trigonal silver aluminum sulfide (AgAlS2) (No. 156) (+0.75% [0001] uniaxial strain) was studied in DFT-PBE, where its strain energy equals 0.449 meV/atom and its tension-positive uniaxial stress equals 1.074 GPa.